{"compound": "low-density a-InGaZnO4 model with ρ = 5.53 g·cm⁻³", "system": "Zn atom (bonded to 4 O; to 5 O without the defect; 3.63 Å from the defect) at interstitial H (charge -1; as H on metal; nearest metals In at 1.7 Å, Ga at 2.9 Å, In at 2.9 Å, Ga at 3.4 Å and Ga at 3.5 Å)", "method": "HSE06 on r2SCAN geometries", "remark": "such values missed their lab check; a learned potential made the glass; usually not the lowest form at this charge; includes a lasting rearrangement of the glass", "zinc-67 quadrupolar coupling C_Q [MHz]": -17.6}
{"compound": "scission of surface-bound CH2N(CH2)NH2 into surface-bound CH2NCH2 and NH2 on Cu(111)", "method": "RPBE//rev-vdW-DF2", "remark": "not checked against measurements", "energy of reaction with all species adsorbed separately [eV]": -0.72}
{"compound": "Ga-doped tetragonal (P42/nmc) ZrO2 with Ga on 12.5% of cation sites and compensating vacancies on 3.12% of O sites", "system": "in-plane lattice fixed to the polar phase's (001) plane at -2% biaxial strain, most stable orientation of this phase, one Zr28Ga4O62 special quasirandom structure", "method": "r2SCAN+rVV10", "remark": "the tetragonal cell is distorted, and is tetragonal only on average", "mass per unit volume [g cm⁻³]": 6.026, "effective infrared-active mode frequency [1/cm]": 278}
{"compound": "the reaction CH3OH* → CH2OH* + H* on Pt(111)", "method": "r2SCAN+rVV10//rev-vdW-DF2", "remark": "the same calculation in rev-vdW-DF2 missed its lab check", "reaction barrier measured from the adsorbed reactant [eV]": 0.63, "apparent activation energy relative to the gas-phase reactant [eV]": -0.11}
{"compound": "2,2,6,6-tetramethyl-3,5-heptanedione (enol) adsorbed on β-Si3N4(0001) with 6.0 F and 6.0 NH per nm²", "system": "adsorbed as the whole molecule, 0.67 per square nanometre", "method": "rev-vdW-DF2//r2SCAN+rVV10", "remark": "not checked against measurements", "E_slab+ads − E_slab − E_ads,free [eV]": -0.63}
{"compound": "decomposition of adsorbed Al(acac)Cl2 to adsorbed Al(acac)Cl plus one Cl adatom on the Al/Sc termination of Al3Sc(111)", "system": "acac: acetylacetonate", "method": "optB88-vdW//rev-vdW-DF2", "remark": "the same calculation in rev-vdW-DF2 missed its lab check", "reaction barrier measured from the adsorbed reactant [eV]": 0.37, "apparent activation energy relative to the gas-phase reactant [eV]": -1.67}
{"compound": "bare MgO(100) surface", "system": "surface O atom (bonded to 4 Mg, and to Si of the adsorbate; 0.3 Å above the adsorbate-free surface's top heavy atom) beside reacted trisilylamine (rearranged), surface coverage 0.71 nm⁻²", "method": "HSE06 ΔSCF on r2SCAN+rVV10 geometries", "remark": "its lab check passed, but had no case like this; other products may be lower", "O 1s binding energy (referenced to the vacuum level of the adsorbate-free surface, calibrated to one measured line) [eV]": 535.60, "O 1s relative binding energy (substrate line set to zero) [eV]": 1.90}
{"compound": "cluster of 5 W atoms on a MoTe2 monolayer", "system": "lowest-energy structure found, unreacted with the surface", "method": "GGA-PBEsol", "remark": "the same calculation in r2SCAN+rVV10 missed its lab check; an atom lies within the surface; includes the cost of raising sunken adatoms to the surface; rests on an intact structure that is metastable against reacting with the surface", "per-atom dissociation energy of the supported cluster into isolated adatoms [eV]": 0.07, "ΔE for detaching one adatom to infinite separation on the surface [eV]": 1.13}
{"compound": "mixed H/Br-terminated Si(110), made from the one-H-per-top-Si-atom surface by replacing 9.6 H per nm² with Br", "system": "1.25 nm^2 surface supercell", "method": "r2SCAN+rVV10", "remark": "a rebuilt layer, which a real surface needn't reach; this method missed its lab check on level shifts", "vacuum-level shift ΔE_vac from the unmodified surface, with the slab-interior potential as reference [eV]": 1.00}
{"compound": "gaseous GeMe3(SiMe3)", "system": "name: trimethyl(trimethylsilyl)germane", "method": "binary-encounter-Bethe (BEB) theory on Hartree-Fock orbitals with an ωB97M-V threshold", "remark": "not checked against measurements", "Maxwellian electron-impact ionization rate coefficient at T_e = 2 eV [m³/s]": 6.5e-16, "Maxwellian electron-impact ionization rate coefficient at T_e = 3 eV [m³/s]": 5e-15, "Maxwellian electron-impact ionization rate coefficient at T_e = 5 eV [m³/s]": 3.3e-14, "Maxwellian electron-impact ionization rate coefficient at T_e = 10 eV [m³/s]": 1.7e-13}
{"compound": "InAs (F-43m) at a substitutional Sn doping level of 5.6×10²⁰ cm⁻³ (In-site dopant fraction x = 3.12%)", "system": "periodically repeated neutral impurity, at the pure host's r2SCAN+rVV10 lattice constants, SOC not included", "method": "HSE06 on r2SCAN geometries", "remark": "not checked against measurements", "carrier group velocity at the Fermi surface divided by that of the pristine host band, corrected for the array's zone folding": 0.97, "fraction of spectral weight remaining in the unfolded band at the Fermi surface (FS) [%]": 81, "Sn band character at E_F [%]": 5.8, "percentage contribution of the replaced atom to the undoped band at the Fermi level [%]": 1.9}
{"compound": "dissociation of adsorbed CH3N(C)CH2CNCH2 into adsorbed CH3N(C)CH2CNCH and H on Ni(111)", "method": "optB88-vdW//rev-vdW-DF2", "remark": "the same calculation in rev-vdW-DF2 missed its lab check", "reaction barrier measured from the adsorbed reactant [eV]": 0.62}
{"compound": "reaction Ru(tmm)(CO)3* → Ru(CO)3* + tmm* on Ru(0001) precovered with 7.5 H per nm²", "system": "1.59 nm² cell, tmm: trimethylenemethane", "method": "harmonic transition-state theory on rev-vdW-DF2", "remark": "this method missed its lab check on clean surfaces' barriers; DFT didn't follow the whole path; may be too fast, as any rise to the separated fragments isn't counted", "log₁₀ of the reaction probability per gas-surface collision at 300 °C, without blocking by the layer": 0.0}
{"compound": "Ag interstitial in hydrogenated amorphous silicon (a-Si:H, 10 at.% H)", "system": "charge state 0, averaged over the lowest-energy site in each cell", "method": "PBEsol on r2SCAN geometries", "remark": "not checked against measurements; a learned potential made the glass; charge or spin leaves the guest in some cells; the glass settled further in some cells; this method may prefer other sites", "formation energy with μ_Ag = E(bulk Ag) [eV]": 0.58, "E_sol vs. isolated Ag atom [eV]": -2.51}
{"compound": "third intermediate in the aqueous cleavage of the Si-O bond of Si(OH)F2-OSi(OH)3 (a cluster model of SiO2) by HF2⁻", "system": "3 further explicit waters, etchant at 1 mol/L, associative path; at this point: adduct", "method": "ωB97M-V/SMD//B3LYP-D4", "Wiberg index of the scissile Si–O bond to the leaving group": 0.31, "IAO-derived charge of the silicon center [e]": 1.98, "IAO charge on the leaving O [e]": -0.86}
{"compound": "aqueous cleavage of the Si-O bond of Si(CH3)3-OSi(OH)3 (a cluster model of a silylated oxide or low-k film) by water (helped by H3PO4)", "system": "with 3 extra water molecules treated explicitly, 1 mol L⁻¹ etchant, direct pathway involving no adduct", "method": "LC-ωPBE-D3(BJ)/SMD//B3LYP-D4", "remark": "this method missed its lab check; the change with temperature is unreliable", "base-10 logarithm of the per-bond Eyring rate in s⁻¹ at 80 °C and an etchant concentration of 1 mol L⁻¹": -3.3, "base-10 logarithm of the per-bond Eyring rate in s⁻¹ at 160 °C and an etchant concentration of 1 mol L⁻¹": -2.3}
{"compound": "the gas-phase dissociative electron attachment e⁻ + SiH2(CF3) → SiH2 + CF3⁻", "method": "B2GP-PLYP-D3(BJ)//ωB97X-D3(BJ)", "remark": "not checked against measurements", "thermodynamic threshold (T = 0 K) [eV]": 0.97}
{"compound": "two-atom system of uncharged Te and Bi in free space", "system": "classical trajectories on the repulsive branch of the lowest potential curve found, at the stated c.m. energy", "method": "scalar-relativistic ωB97M-V", "remark": "not checked against measurements", "MTCS at 100 eV [Å²]": 6.25, "MTCS at 300 eV [Å²]": 4.08, "MTCS at 1000 eV [Å²]": 2.38, "MTCS at 3000 eV [Å²]": 1.32}
{"compound": "the reaction cyclo[C(CH3)CH2CH2CH2CH]* → cyclo[C(CH3)CH2CH2CHCH]* + H* on Si-terminated PtSi(011) (axes b < a < c)", "method": "rev-vdW-DF2", "remark": "the saddle is mainly another motion than the bond's breaking", "C-H separation at the saddle point for the dissociating bond [Å]": 1.12, "abs(ν_imag) at the TS, rigid slab [1/cm]": 50, "net charge on the adsorbate at the saddle point (Bader partitioning) [e]": -0.01, "ΔZPE‡ (forward) [eV]": -0.06}
{"compound": "Si dangling bond with two Si and one O back bonds near the Si(001)/SiO2 interface", "system": "1.2 Å into the Si from interface 1, total charge 0, reaction: Si-H + HF → Si-F + H2", "method": "r2SCAN+rVV10 + transition-state theory with a kT/h prefactor", "remark": "one path at one site in one model; not checked against measurements", "common logarithm of the zero-point-corrected back-reaction rate in s⁻¹ at 125 °C": -17.6, "common logarithm of the zero-point-corrected back-reaction rate in s⁻¹ at 400 °C": -4.9}
{"compound": "gas-phase ion-pair formation e⁻ + SbH2Et → SbH2⁻ + C2H5⁺ + e⁻", "method": "r2SCAN-D4//ωB97X-D3(BJ)", "remark": "not checked against measurements", "thermodynamic threshold (T = 0 K) [eV]": 9.03}
{"compound": "RuTi", "space_group": "Pm-3m", "system": "H migration by the interstitial mechanism, no tunneling", "method": "r2SCAN+rVV10 + harmonic transition-state theory on rescaled r2SCAN geometries and vibrations", "remark": "not checked against measurements", "log10 diffusivity (m²/s, T = 100 °C)": -11.6, "log10 diffusivity (m²/s, T = 400 °C)": -9.4, "log10 diffusivity (m²/s, T = 800 °C)": -8.4, "Arrhenius activation energy E_a of diffusion at 400 °C [eV]": 0.36, "log10 of the diffusion pre-exponential factor D_0 (m²/s) at 400 °C": -6.7}
{"compound": "AlN", "space_group": "P6_3mc, #186", "system": "ordered alloy formed by replacing 1 out of every 2 Al atoms with Sc, B4 (wurtzite) lattice, electrically neutral P3m1 cell of AlScN2, layered ordering with all-Sc (0001) planes, [-12-10] shear deformation on (10-10), all other stresses held at zero", "method": "RPBE", "remark": "not checked against measurements; earlier instabilities weren't tested", "ideal shear strength τ_max (first peak of true stress vs. strain) [GPa]": 8.21, "engineering shear strain γ at the ideal shear strength [%]": 17.5, "solute-induced relative change in the ideal shear strength (ISS) of the host [%]": -54.3}
{"compound": "gas-phase reaction TaF4(NiPr2) → TaHF4 + iPrN=CMe2", "method": "PBE0-D3(BJ)", "size of the imaginary frequency along the reaction coordinate at the transition state [1/cm]": 221, "interatomic distance between carbon and hydrogen in the transition state, for the bond that breaks [Å]": 1.913, "interatomic distance between tantalum and nitrogen in the transition state, for the bond that breaks [Å]": 2.248, "internuclear distance of the partially formed Ta-H bond in the activated complex [Å]": 1.834}
{"compound": "bond scission in SiHBr3* yielding SiBr3* + H* on hexagonal MoSi2(10-11) terminated by Si atoms", "method": "harmonic transition-state theory on RPBE//rev-vdW-DF2", "remark": "the surface itself rearranges; DFT didn't follow the whole path", "300 °C reverse rate constant per site at unit coverages, log10(k/s⁻¹)": 5.7}
{"compound": "initially bare monoclinic HfO2(-111), after adsorbing 1.5 HCl per nm²", "system": "1.31 nm² cell", "method": "r2SCAN+rVV10", "remark": "from a provisional projection", "mean ICOHP per H–O bond, added H with 1 O neighbours [eV]": -9.23, "average H–O ICOBI of added H atoms coordinated to 1 O": 0.79}
{"compound": "gas-phase reaction N2H4 → NHNH + H2", "method": "r2SCAN-D4//PBE0-D3(BJ)", "remark": "not checked against measurements", "molar reaction enthalpy at 298 K [kJ/mol]": 114.7}
{"compound": "Ti(CH3)Cl3* + AlCl2* ⟶ Ti(CH3)Cl2* + AlCl3* step at the Al-terminated γ-TiAl (110) slab", "method": "harmonic transition-state theory on RPBE//rev-vdW-DF2", "remark": "may include the slab's own magnetism", "300 °C reverse rate constant per site at unit coverages, log10(k/s⁻¹)": 9.7}
{"compound": "polar Pca2₁ phase of HfO2 with 6.25 cat.% Y and 6.25 cat.% Ta", "system": "(001) film, -2% epitaxial strain, one Hf28Y2Ta2O64 SQS supercell", "method": "r2SCAN+rVV10", "remark": "not checked against measurements", "mean static dielectric constant at fixed strain": 20.1, "static relative permittivity ε_r along the film normal at constant strain": 21.1, "average high-frequency dielectric constant ε_∞": 4.77, "ε_11^S (static, a = long axis)": 18.0, "b-axis static k value at fixed strain": 21.3, "static relative permittivity ε_r along the polar c-axis at constant strain": 21.1}
{"compound": "an O vacancy near the interface of SiO2 on Si0.75Ge0.25(110) strained to Si", "system": "4.7 Å into the amorphous SiO2 from interface 2, at a site bonded to 2 Si", "method": "r²SCAN", "remark": "one site in one model; shallow levels aren't counted", "stable charge from the valence band maximum to the conduction band minimum of Si0.75Ge0.25 [e]": 0.00}
{"compound": "bare TiN(100)", "system": "Cl atom (in Cl4Mo; bonded to Mo, and to Ti of the surface; one of 4 alike) of the adsorbed product of the step MoCl5 → MoCl4* + Cl*, coverage 0.86 per nm²", "method": "r2SCAN+rVV10", "remark": "the product may have lower forms", "Cl-Mo bond distance [Å]": 2.44, "length of the Cl-Ti bond to the substrate [Å]": 2.46, "vertical distance above the highest heavy atom of the adsorbate-free surface [Å]": 2.5}
{"compound": "reaction MoCp(CO)2(NO)(g) + 4/3 O3(g) → Mo(s) + 7 CO(g) + 5/2 H2(g) + 1/2 N2(g)", "method": "CCSD(T) with measured sublimation enthalpies", "reaction enthalpy at 298 K [eV]": -8.03}